First-principles data

Calculations on lithium strontium vanadate in I-4, tetragonal with HSE06 yield a theoretical Eg of 5.3 eV.
Calculations on Mg₂Ni₃GeO₈ in R3m, rhombohedral with r2SCAN yield a crystal density of 5.05 g cm⁻³, a ΔE vs. competing phases of 83 meV/atom, an E_coh of 4.91 eV per atom and a N(EF) of 0.24 per eV per atom.
Calculations on V₃N₂ in R-3c, rhombohedral with r2SCAN yield a crystal density of 6.18 g cm⁻³, a ΔE vs. competing phases of 47 meV/atom, an E_coh of 5.87 eV per atom and a N(EF) of 0.70 per eV per atom.
Calculations on ZrCo₂Al₅ in I4/mmm, tetragonal with r2SCAN yield a rigidity modulus of 99.6 GPa and a Young modulus of 239 GPa.